First-principles data

According to DFT-PBE, BaSrTiSnO<sub>6</sub> in I-4 (remark: doubtful: the cell and its end members may not have kept one structure) has a formation energy referenced to the I4/m phases of Sr<sub>2</sub>TiSnO<sub>6</sub> and Ba<sub>2</sub>TiSnO<sub>6</sub> of 10.37 meV per atom.